BeCdGe₂As₄ [I4̄], neutral Liᵢ center, 32-atom cell, from the pure elements by hybrid DFT (HSE06) (remark: doubtful: it includes the strain energy of another functional's geometry) -> formation energy E_f 0.20 eV
ScSbO4 [I41md], neutral Sc-on-Sb antisite, 24-atom cell, from the pure elements by hybrid DFT (HSE06) (remark: doubtful: it includes the strain energy of another functional's geometry) -> formation energy E_f -1.70 eV
ordered Sn₀.₅Si₀.₁₂₅Ge₀.₃₇₅ [Pmm2], neutral V_Ge center (next to 2 Ge and 2 Sn), 32-atom cell, from the pure elements by DFT (r2SCAN) -> formation energy E_f 1.08 eV
V₂CSi [P6₃/mmc], neutral C_Si center, 32-atom cell, from the pure elements by DFT (r2SCAN) -> formation energy E_f 2.66 eV
Hf3GeO8 [P2/m], neutral H interstitial, 24-atom cell, from the pure elements by optB86b-vdW (remark: doubtful: it includes the strain energy of another functional's geometry) -> formation energy E_f 1.31 eV
ordered Sn₀.₄₃₇₅Ge₀.₅₆₂₅ [Cm], neutral V_Ge center (site 3 of 9), 48-atom cell, Sn-rich by DFT (r2SCAN) (remark: doubtful: a label or description may not fit the structure that was computed) -> formation energy E_f 0.61 eV
Ca₃Ag₄Al₇ [P1̄], neutral V_Ag center (9-fold site), 28-atom cell, from the pure elements by hybrid DFT (HSE06) (remark: doubtful: it includes the strain energy of another functional's geometry) -> formation energy E_f 1.09 eV
Sr₈AuAs₅ [I4̄], neutral Asᵢ center, 28-atom cell, from the pure elements by optB86b-vdW (remark: doubtful: it includes the strain energy of another functional's geometry) -> formation energy E_f 0.11 eV
Li₂PbGeCl₆ [R3], neutral Ge_Cl center (site 2 of 2), 40-atom cell, from the pure elements by DFT-PBEsol -> formation energy E_f 4.29 eV
ordered Ta₀.₅Nb₀.₅P [Pc], neutral V_P center (next to 1 Nb and 5 Ta), 32-atom cell, from the pure elements by MACE-MPA-0 (machine-learned potential) -> formation energy E_f 3.35 eV
Ti₃TaSn₂ [P3̄m1], neutral V_Ta center, 54-atom cell, from the pure elements by r²SCAN+D3(BJ) -> formation energy E_f 1.83 eV
Pt4GeSi [P4/mmm], neutral Si vacancy, 24-atom cell, from the pure elements by r²SCAN+SOC -> formation energy E_f 3.01 eV
BaZn₃P₃ [Pm3̄n], neutral P_Zn center, 28-atom cell, from the pure elements by BEEF-vdW (remark: doubtful: it includes the strain energy of another functional's geometry) -> formation energy E_f 0.44 eV
La5Ru2Zn [Fmmm], neutral Ru vacancy, 32-atom cell, from the pure elements by DFT (r2SCAN) -> formation energy E_f 1.06 eV
ordered Hg₀.₃₇₅Zn₀.₆₂₅Te [Cm], neutral V_Te center (site 3 of 6), 32-atom cell, from the pure elements by DFT (r2SCAN) -> formation energy E_f 3.31 eV
Au7Ag2In2 [C2/m], neutral Au vacancy (11-fold site), 33-atom cell, from the pure elements by PET-OMat-S (machine-learned potential) -> formation energy E_f 0.52 eV
Sc₄IrAl₃ [Pmmm], neutral Ir_Sc center (next to 4 Al, 4 Ir and 6 Sc), 32-atom cell, from the pure elements by r²SCAN+SOC -> formation energy E_f 0.83 eV
Mg₂Zn₅Te₇ [Imm2], neutral Mg_Te center (site 4 of 4), 28-atom cell, from the pure elements by SCAN+rVV10 (remark: doubtful: it includes the strain energy of another functional's geometry) -> formation energy E_f 3.43 eV
Y12In3Al [P4/mmm], neutral In-on-Y antisite (site 5 of 5), 32-atom cell, from the pure elements by DFT-PBEsol -> formation energy E_f -0.50 eV
MgY2Sc [P4mm], neutral Y vacancy (next to 4 Sc and 8 Y), 32-atom cell, from the pure elements by r²SCAN+SOC (remark: doubtful: it includes the strain energy of another functional's geometry) -> formation energy E_f 2.30 eV
In3Al2N5 [Imm2], neutral Al vacancy, 30-atom cell, from the pure elements by hybrid DFT (HSE06) (remark: doubtful: it includes the strain energy of another functional's geometry) -> formation energy E_f 9.25 eV
Rb₂CuF₅ [P4/mmm], neutral Cuᵢ center, 32-atom cell, from the pure elements by optPBE-vdW (remark: doubtful: it includes the strain energy of another functional's geometry) -> formation energy E_f -2.77 eV
W3VS7Se [Pm], neutral S vacancy (site 2 of 7), 24-atom cell, from the pure elements by r²SCAN+D3(BJ) -> formation energy E_f 3.57 eV
Y3Fe4Si4 [I-43m], neutral Xe interstitial, 33-atom cell, from the pure elements by hybrid DFT (HSE06) (remark: doubtful: it includes the strain energy of another functional's geometry) -> formation energy E_f 9.20 eV